cubic MnS₂ (manganese disulphide) in Pa-3, (001) slab, 10.9-Å-thick slab | SevenNet-l3i5 (machine-learned potential) | specific surface energy 0.7 J/m^2
Al5PAs4 in R3m, (11-20) surface, 4.0 Å film | MACE-MPA-0 (machine-learned potential) | specific surface energy 0.6 J/m^2
(110) zinc-blende ZnO surface, 4.8-Å-thick slab | PBEsol | specific surface energy 1.1 J/m^2
(11-20) rhombohedral SnCdLi₂Ge₂ surface in R3m, 8.9-Å-thick slab | PBEsol | specific surface energy 0.6 J/m^2
Bi4S3Te3 in Cm, (010) surface, 8.4 Å film | r2SCAN (remark: doubtful: it includes the strain energy of another functional's geometry) | specific surface energy 0.3 J/m^2
(100) MnP-type palladium monosilicide surface in Pnma, 11.1-Å-thick slab | PBE (remark: doubtful: it includes the strain energy of another functional's geometry) | specific surface energy 1.5 J/m^2
(010) hexagonal ordered TiSi₀.₅Ge₀.₅ surface in P-6m2, 5.2-Å-thick slab | PET-OMat-S (machine-learned potential) | specific surface energy 1.5 J/m^2
(001) B20 rhodium monogermanide surface, 4.9-Å-thick slab | PBEsol | specific surface energy 1.3 J/m^2
(010) orthorhombic W₃SiGe₅ surface in Fmm2, 14.1-Å-thick slab | r2SCAN (remark: doubtful: it includes the strain energy of another functional's geometry) | specific surface energy 1.8 J/m^2
(11-20) trigonal InAuTe₂ surface in P3m1, 9.1-Å-thick slab | MACE-MPA-0 (machine-learned potential) | specific surface energy 0.2 J/m^2
(100) tetragonal AgKTe surface in P4/nmm, 14.2-Å-thick slab | r2SCAN+D4 (remark: doubtful: it includes the strain energy of another functional's geometry) | specific surface energy 0.4 J/m^2
(100) tetragonal ordered InP₀.₂As₀.₈ surface in I-4m2, 8.7-Å-thick slab | PBE | specific surface energy 0.5 J/m^2